Simulation summary

gaseous SiMe3(dmp) (name: (3-dimethylaminopropyl)trimethylsilane) was studied in G0W0@ωB97X-D3(BJ)//ωB97X-D3(BJ), where its ionization energy of occupied level 7, counted from the highest, degenerate levels grouped equals 13.1 eV, its ionization energy of occupied level 8, counted from the highest, degenerate levels grouped equals 13.5 eV, its ionization energy of occupied level 9, counted from the highest, degenerate levels grouped equals 13.8 eV, its ionization energy of occupied level 10, counted from the highest, degenerate levels grouped equals 14.1 eV, its ionization energy of occupied level 11, counted from the highest, degenerate levels grouped equals 14.5 eV and its ionization energy of occupied level 12, counted from the highest, degenerate levels grouped equals 14.7 eV.
gaseous ZrFCl3 (name: trichlorofluorozirconium) was studied in G0W0@ωB97X-D3(BJ)//ωB97X-D3(BJ) (remark: not checked against measurements), where its ionization energy of occupied level 7, counted from the highest, degenerate levels grouped equals 24.9 eV, its ionization energy of occupied level 8, counted from the highest, degenerate levels grouped equals 35.7 eV and its ionization energy of occupied level 9, counted from the highest, degenerate levels grouped equals 39.3 eV.
Within G0W0@ωB97X-D3(BJ)//ωB97X-D3(BJ), gaseous SiF2(NCO) (name: difluoro(isocyanato)silicon) (remark: not checked against measurements) is found to have an ionization energy of occupied level 7, counted from the highest, degenerate levels grouped of 16.9 eV, an ionization energy of occupied level 8, counted from the highest, degenerate levels grouped of 17.0 eV, an ionization energy of occupied level 9, counted from the highest, degenerate levels grouped of 17.0 eV, an ionization energy of occupied level 10, counted from the highest, degenerate levels grouped of 18.0 eV, an ionization energy of occupied level 11, counted from the highest, degenerate levels grouped of 18.1 eV and an ionization energy of occupied level 12, counted from the highest, degenerate levels grouped of 18.9 eV.
Within G0W0@ωB97X-D3(BJ)//ωB97X-D3(BJ), gaseous AsS (name: arsenic monosulfide) (remark: not checked against measurements) is found to have an ionization energy of occupied level 7, counted from the highest, degenerate levels grouped of 16.9 eV, an ionization energy of occupied level 8, counted from the highest, degenerate levels grouped of 17.7 eV and an ionization energy of occupied level 9, counted from the highest, degenerate levels grouped of 23.0 eV.
Within G0W0@ωB97X-D3(BJ)//ωB97X-D3(BJ), gaseous MoCpH(CO)2 (name: dicarbonyl(cyclopentadienyl)hydridomolybdenum) (remark: not checked against measurements; a ground state's spin is unsure) is found to have an ionization energy of occupied level 7, counted from the highest, degenerate levels grouped of 13.9 eV, an ionization energy of occupied level 8, counted from the highest, degenerate levels grouped of 14.3 eV, an ionization energy of occupied level 9, counted from the highest, degenerate levels grouped of 14.7 eV, an ionization energy of occupied level 10, counted from the highest, degenerate levels grouped of 14.9 eV, an ionization energy of occupied level 11, counted from the highest, degenerate levels grouped of 15.1 eV and an ionization energy of occupied level 12, counted from the highest, degenerate levels grouped of 17.9 eV.
Within G0W0@ωB97X-D3(BJ)//ωB97X-D3(BJ), gaseous SOF3 (name: trifluorooxosulfur) (remark: not checked against measurements) is found to have an ionization energy of occupied level 7, counted from the highest, degenerate levels grouped of 16.8 eV, an ionization energy of occupied level 8, counted from the highest, degenerate levels grouped of 17.2 eV, an ionization energy of occupied level 9, counted from the highest, degenerate levels grouped of 17.4 eV, an ionization energy of occupied level 10, counted from the highest, degenerate levels grouped of 18.3 eV, an ionization energy of occupied level 11, counted from the highest, degenerate levels grouped of 19.2 eV and an ionization energy of occupied level 12, counted from the highest, degenerate levels grouped of 20.2 eV.
gaseous Ta(NEtMe)3 (name: tris(ethylmethylamido)tantalum) was studied in G0W0@ωB97X-D3(BJ)//ωB97X-D3(BJ) (remark: not checked against measurements), where its ionization energy of occupied level 7, counted from the highest, degenerate levels grouped equals 12.6 eV, its ionization energy of occupied level 8, counted from the highest, degenerate levels grouped equals 13.0 eV, its ionization energy of occupied level 9, counted from the highest, degenerate levels grouped equals 13.3 eV, its ionization energy of occupied level 10, counted from the highest, degenerate levels grouped equals 13.8 eV, its ionization energy of occupied level 11, counted from the highest, degenerate levels grouped equals 14.0 eV and its ionization energy of occupied level 12, counted from the highest, degenerate levels grouped equals 14.5 eV.
gaseous H2SO4 (name: sulfuric acid) was studied in G0W0@ωB97X-D3(BJ)//ωB97X-D3(BJ), where its ionization energy of occupied level 7, counted from the highest, degenerate levels grouped equals 17.9 eV and its ionization energy of occupied level 8, counted from the highest, degenerate levels grouped equals 18.3 eV.
Within G0W0@ωB97X-D3(BJ)//ωB97X-D3(BJ), gaseous SnMe2Et (name: ethyldimethyltin) (remark: not checked against measurements) is found to have an ionization energy of occupied level 7, counted from the highest, degenerate levels grouped of 13.7 eV, an ionization energy of occupied level 8, counted from the highest, degenerate levels grouped of 14.0 eV, an ionization energy of occupied level 9, counted from the highest, degenerate levels grouped of 14.2 eV, an ionization energy of occupied level 10, counted from the highest, degenerate levels grouped of 15.1 eV, an ionization energy of occupied level 11, counted from the highest, degenerate levels grouped of 15.2 eV and an ionization energy of occupied level 12, counted from the highest, degenerate levels grouped of 20.0 eV.
gaseous In(allyl)2 (name: bis(allyl)indium) was studied in G0W0@ωB97X-D3(BJ)//ωB97X-D3(BJ) (remark: not checked against measurements), where its ionization energy of occupied level 7, counted from the highest, degenerate levels grouped equals 11.1 eV, its ionization energy of occupied level 8, counted from the highest, degenerate levels grouped equals 12.4 eV, its ionization energy of occupied level 9, counted from the highest, degenerate levels grouped equals 13.0 eV, its ionization energy of occupied level 10, counted from the highest, degenerate levels grouped equals 13.1 eV, its ionization energy of occupied level 11, counted from the highest, degenerate levels grouped equals 13.3 eV and its ionization energy of occupied level 12, counted from the highest, degenerate levels grouped equals 14.5 eV.
Within G0W0@ωB97X-D3(BJ)//ωB97X-D3(BJ), gaseous C2F3Br (name: bromotrifluoroethylene) is found to have an ionization energy of occupied level 7, counted from the highest, degenerate levels grouped of 17.3 eV, an ionization energy of occupied level 8, counted from the highest, degenerate levels grouped of 17.6 eV, an ionization energy of occupied level 9, counted from the highest, degenerate levels grouped of 18.9 eV and an ionization energy of occupied level 10, counted from the highest, degenerate levels grouped of 20.0 eV.
Within G0W0@ωB97X-D3(BJ)//ωB97X-D3(BJ), gaseous Si(O)Me2 (name: dimethyloxosilicon) is found to have an ionization energy of occupied level 7, counted from the highest, degenerate levels grouped of 15.9 eV.
gaseous SiHBrI (name: bromoiodosilyl radical) was studied in G0W0@ωB97X-D3(BJ)//ωB97X-D3(BJ) (remark: not checked against measurements), where its ionization energy of occupied level 7, counted from the highest, degenerate levels grouped equals 12.6 eV, its ionization energy of occupied level 8, counted from the highest, degenerate levels grouped equals 13.2 eV, its ionization energy of occupied level 9, counted from the highest, degenerate levels grouped equals 13.6 eV, its ionization energy of occupied level 10, counted from the highest, degenerate levels grouped equals 16.8 eV, its ionization energy of occupied level 11, counted from the highest, degenerate levels grouped equals 17.4 eV and its ionization energy of occupied level 12, counted from the highest, degenerate levels grouped equals 21.7 eV.
gaseous Fe(PF3)3 (name: tris(trifluorophosphine)iron) was studied in G0W0@ωB97X-D3(BJ)//ωB97X-D3(BJ) (remark: not checked against measurements), where its ionization energy of occupied level 7, counted from the highest, degenerate levels grouped equals 15.7 eV, its ionization energy of occupied level 8, counted from the highest, degenerate levels grouped equals 16.1 eV, its ionization energy of occupied level 9, counted from the highest, degenerate levels grouped equals 16.4 eV, its ionization energy of occupied level 10, counted from the highest, degenerate levels grouped equals 17.3 eV, its ionization energy of occupied level 11, counted from the highest, degenerate levels grouped equals 18.4 eV and its ionization energy of occupied level 12, counted from the highest, degenerate levels grouped equals 19.1 eV.
gaseous GaMe2(NMe3) (name: dimethyl(trimethylamine)gallium) was studied in G0W0@ωB97X-D3(BJ)//ωB97X-D3(BJ) (remark: not checked against measurements), where its ionization energy of occupied level 7, counted from the highest, degenerate levels grouped equals 13.2 eV, its ionization energy of occupied level 8, counted from the highest, degenerate levels grouped equals 13.7 eV, its ionization energy of occupied level 9, counted from the highest, degenerate levels grouped equals 14.0 eV, its ionization energy of occupied level 10, counted from the highest, degenerate levels grouped equals 14.9 eV, its ionization energy of occupied level 11, counted from the highest, degenerate levels grouped equals 16.7 eV and its ionization energy of occupied level 12, counted from the highest, degenerate levels grouped equals 17.2 eV.
Within G0W0@ωB97X-D3(BJ)//ωB97X-D3(BJ), gaseous BMe2(NEtMe) (name: (ethylmethylamino)dimethylborane) is found to have an ionization energy of occupied level 7, counted from the highest, degenerate levels grouped of 14.1 eV, an ionization energy of occupied level 8, counted from the highest, degenerate levels grouped of 14.4 eV, an ionization energy of occupied level 9, counted from the highest, degenerate levels grouped of 15.1 eV, an ionization energy of occupied level 10, counted from the highest, degenerate levels grouped of 15.9 eV and an ionization energy of occupied level 11, counted from the highest, degenerate levels grouped of 17.0 eV.
gaseous Rh(NH2)(chd) (name: amido(1,3-cyclohexadiene)rhodium) was studied in G0W0@ωB97X-D3(BJ)//ωB97X-D3(BJ) (remark: not checked against measurements), where its ionization energy of occupied level 7, counted from the highest, degenerate levels grouped equals 11.1 eV, its ionization energy of occupied level 8, counted from the highest, degenerate levels grouped equals 11.9 eV, its ionization energy of occupied level 9, counted from the highest, degenerate levels grouped equals 12.2 eV, its ionization energy of occupied level 10, counted from the highest, degenerate levels grouped equals 12.9 eV, its ionization energy of occupied level 11, counted from the highest, degenerate levels grouped equals 13.0 eV and its ionization energy of occupied level 12, counted from the highest, degenerate levels grouped equals 14.1 eV.
Within G0W0@ωB97X-D3(BJ)//ωB97X-D3(BJ), gaseous SiCpH2 (name: (cyclopentadienyl)dihydridosilicon) (remark: not checked against measurements) is found to have an ionization energy of occupied level 7, counted from the highest, degenerate levels grouped of 12.4 eV, an ionization energy of occupied level 8, counted from the highest, degenerate levels grouped of 12.5 eV, an ionization energy of occupied level 9, counted from the highest, degenerate levels grouped of 13.1 eV, an ionization energy of occupied level 10, counted from the highest, degenerate levels grouped of 14.0 eV, an ionization energy of occupied level 11, counted from the highest, degenerate levels grouped of 14.1 eV and an ionization energy of occupied level 12, counted from the highest, degenerate levels grouped of 16.7 eV.
gaseous GeHEt (name: ethylhydridogermanium) was studied in G0W0@ωB97X-D3(BJ)//ωB97X-D3(BJ), where its ionization energy of occupied level 7, counted from the highest, degenerate levels grouped equals 16.4 eV.
gaseous WCp2 (name: bis(cyclopentadienyl)tungsten) was studied in G0W0@ωB97X-D3(BJ)//ωB97X-D3(BJ) (remark: not checked against measurements), where its ionization energy of occupied level 7, counted from the highest, degenerate levels grouped equals 9.6 eV, its ionization energy of occupied level 8, counted from the highest, degenerate levels grouped equals 9.9 eV, its ionization energy of occupied level 9, counted from the highest, degenerate levels grouped equals 12.3 eV, its ionization energy of occupied level 10, counted from the highest, degenerate levels grouped equals 13.0 eV, its ionization energy of occupied level 11, counted from the highest, degenerate levels grouped equals 13.7 eV and its ionization energy of occupied level 12, counted from the highest, degenerate levels grouped equals 13.8 eV.
Within G0W0@ωB97X-D3(BJ)//ωB97X-D3(BJ), gaseous GeCl2(OH) (name: dichloro(hydroxo)germanium) (remark: not checked against measurements) is found to have an ionization energy of occupied level 7, counted from the highest, degenerate levels grouped of 13.2 eV, an ionization energy of occupied level 8, counted from the highest, degenerate levels grouped of 13.3 eV, an ionization energy of occupied level 9, counted from the highest, degenerate levels grouped of 13.6 eV, an ionization energy of occupied level 10, counted from the highest, degenerate levels grouped of 13.9 eV, an ionization energy of occupied level 11, counted from the highest, degenerate levels grouped of 14.1 eV and an ionization energy of occupied level 12, counted from the highest, degenerate levels grouped of 14.5 eV.
gaseous AlH(OMe) (name: hydrido(methoxo)aluminium) was studied in G0W0@ωB97X-D3(BJ)//ωB97X-D3(BJ) (remark: not checked against measurements), where its ionization energy of occupied level 7, counted from the highest, degenerate levels grouped equals 16.4 eV, its ionization energy of occupied level 8, counted from the highest, degenerate levels grouped equals 22.4 eV and its ionization energy of occupied level 9, counted from the highest, degenerate levels grouped equals 30.6 eV.
gaseous Co(SiH3)(CO)4 (name: tetracarbonyl(silyl)cobalt) was studied in G0W0@ωB97X-D3(BJ)//ωB97X-D3(BJ) (remark: not checked against measurements), where its ionization energy of occupied level 7, counted from the highest, degenerate levels grouped equals 16.0 eV, its ionization energy of occupied level 8, counted from the highest, degenerate levels grouped equals 16.2 eV, its ionization energy of occupied level 9, counted from the highest, degenerate levels grouped equals 16.6 eV, its ionization energy of occupied level 10, counted from the highest, degenerate levels grouped equals 17.0 eV, its ionization energy of occupied level 11, counted from the highest, degenerate levels grouped equals 18.1 eV and its ionization energy of occupied level 12, counted from the highest, degenerate levels grouped equals 19.2 eV.
gaseous MoOBr4 (name: tetrabromooxomolybdenum) was studied in G0W0@ωB97X-D3(BJ)//ωB97X-D3(BJ) (remark: not checked against measurements), where its ionization energy of occupied level 7, counted from the highest, degenerate levels grouped equals 13.6 eV, its ionization energy of occupied level 8, counted from the highest, degenerate levels grouped equals 13.8 eV, its ionization energy of occupied level 9, counted from the highest, degenerate levels grouped equals 15.4 eV, its ionization energy of occupied level 10, counted from the highest, degenerate levels grouped equals 15.5 eV, its ionization energy of occupied level 11, counted from the highest, degenerate levels grouped equals 24.1 eV and its ionization energy of occupied level 12, counted from the highest, degenerate levels grouped equals 24.6 eV.